First-principles data

MS0 predicts that Co at the Pt position (Co_Pt) in tetragonal La2ScPt2 (P4/mbm) (1 out of 12) (remark: doubtful: it includes the strain energy of another functional's geometry) has a substitution energy E_sub of 2.6 eV.
HISS predicts that Au at the Zn position (Au_Zn) in lithium niobate-type ZnGeO3 (1 out of 8) has a theoretical largest gap near EF of 3.124 eV, a theoretical energy separation between the highest filled and lowest empty states of 3.124 eV, a total magnetic moment per cell of 1 μB and a largest local magnetic moment (spin contribution) of 0.607 μB.
PBEsol gives tetragonal Ti2VCN2 (I4/mmm) a C33 of 591.0 GPa, a C44 of 176.0 GPa, a Hill-averaged Poisson ratio of 0.222, a polycrystalline longitudinal elastic wave velocity vl of 10.12 km/s, a transverse elastic wave velocity in the polycrystal of 6.048 km/s and a Debye temperature derived from elastic moduli of 953.3 K.
HSE06 predicts that orthorhombic SrZn3(100) surface (Pmmn) (6.4 Å thin film) (remark: doubtful: it includes the strain energy of another functional's geometry) has a surface energy per unit area of 0.7 J/m².